Computed values

compound & symmetry & system & functional & remark & result \\
\hline
Cu5SbAs2Se8 & P1 & middle pair & HISS & - & density of electronic states g(E) within roughly 0.4 eV on either side of the Fermi level 0.305 states/eV per atom \\
Ru2NiCu & P2/m & Pd atom occupying a Ni lattice site, 1 in 8 & rev-vdW-DF2 & - & density of electronic states g(E) within roughly 0.4 eV on either side of the Fermi level 1.237 states/eV per atom \\
Si2C & Cm & S substituting for C (site 1 of 4), 1 in 12 & GGA-PBEsol & - & density of electronic states g(E) within roughly 0.4 eV on either side of the Fermi level 0.120 states/eV per atom \\
SrAu2ZnSn & I-4m2 & Cu substituting for Zn, 1 in 5 & GGA-PBEsol & - & density of electronic states g(E) within roughly 0.4 eV on either side of the Fermi level 0.451 states/eV per atom \\
CaZnSn & Pnma & - & HSE & - & density of electronic states g(E) within roughly 0.4 eV on either side of the Fermi level 0.173 states/eV per atom \\
Zr6FeBi2 & P31m & neutral Zr-on-Bi antisite, 27-atom cell & HSE & - & density of electronic states g(E) within roughly 0.4 eV on either side of the Fermi level 0.717 states/eV per atom \\
Rh2Sb & Pnma & (100) face, 8.5 Å film & N12 & - & density of electronic states g(E) within roughly 0.4 eV on either side of the Fermi level 0.910 states/eV per atom \\
U2Co3Ge & P63/mmc & - & GGA-PBEsol & - & density of electronic states g(E) within roughly 0.4 eV on either side of the Fermi level 1.668 states/eV per atom; DOS spin polarization near E_F 6.02 %; maximum local spin moment 0.219 μB \\
Nb2Mo2S7Se & P3m1 & - & TM & - & density of electronic states g(E) within roughly 0.4 eV on either side of the Fermi level 0.364 states/eV per atom \\
MgPtAu6 & C2/m & - & AM05 & - & density of electronic states g(E) within roughly 0.4 eV on either side of the Fermi level 0.330 states/eV per atom \\
Ni9SiSb2 & P4/mmm & - & r2SCAN-L & - & density of electronic states g(E) within roughly 0.4 eV on either side of the Fermi level 0.708 states/eV per atom \\
Ca2Zn4GeSi3 & P-4m2 & neutral Ca vacancy defect, 30-atom cell & HSE & - & density of electronic states g(E) within roughly 0.4 eV on either side of the Fermi level 0.188 states/eV per atom \\
Ag2NiAlTe4 & C2 & - & SOGGA & - & density of electronic states g(E) within roughly 0.4 eV on either side of the Fermi level 0.633 states/eV per atom \\
Pd9Au2Ag & P4/mmm & - & r²SCAN & - & density of electronic states g(E) within roughly 0.4 eV on either side of the Fermi level 1.147 states/eV per atom \\
Hf4ZnN2S & P-6m2 & neutral N vacancy, 32-atom cell & GGA-PBEsol & - & density of electronic states g(E) within roughly 0.4 eV on either side of the Fermi level 0.414 states/eV per atom \\
AgAl & P63/m & - & OFR2 & doubtful & density of electronic states g(E) within roughly 0.4 eV on either side of the Fermi level 0.193 states/eV per atom \\
ScRhNi2B & P4/mmm & neutral Rh vacancy defect, 30-atom cell & HSE & - & density of electronic states g(E) within roughly 0.4 eV on either side of the Fermi level 0.324 states/eV per atom \\
Pt3Se4 & R-3m & Cl substituting for Se (site 2 of 2), 1 in 16 & r²SCAN & - & density of electronic states g(E) within roughly 0.4 eV on either side of the Fermi level 0.308 states/eV per atom \\
Sr3Ag2Zn2P4 & P-3m1 & Te atom occupying a P lattice site (3-fold site), 1 in 12 & DFT-LDA & - & density of electronic states g(E) within roughly 0.4 eV on either side of the Fermi level 0.222 states/eV per atom \\
In4Al2N3P3 & Cm & neutral In vacancy (next to 3 N and 1 P), 36-atom cell & GGA-PBEsol & - & density of electronic states g(E) within roughly 0.4 eV on either side of the Fermi level 0.243 states/eV per atom \\
HfTiP & P31m & Mn atom occupying a Hf lattice site, 1 in 9 & GGA-PBEsol & - & density of electronic states g(E) within roughly 0.4 eV on either side of the Fermi level 0.752 states/eV per atom; DOS spin polarization near E_F 0.55 %; net magnetic moment of the simulation cell (spin only) 3.695 μB; maximum local spin moment 3.190 μB \\
D019 Ti3In & - & - & r²SCAN & - & density of electronic states g(E) within roughly 0.4 eV on either side of the Fermi level 1.122 states/eV per atom \\
Ti3Se4 & P63/m & - & vdW-DF2 & - & density of electronic states g(E) within roughly 0.4 eV on either side of the Fermi level 0.677 states/eV per atom \\
SrMgZnGa2 & I-4m2 & Cd atom occupying a Ga lattice site, 1 in 10 & DFT-LDA & - & density of electronic states g(E) within roughly 0.4 eV on either side of the Fermi level 0.439 states/eV per atom \\